First-principles data

* MoAlSb, (100) film, about 9 Å thick: vdW-DF3-opt1 E$_{vac}$ − E$_F$ 4.6 eV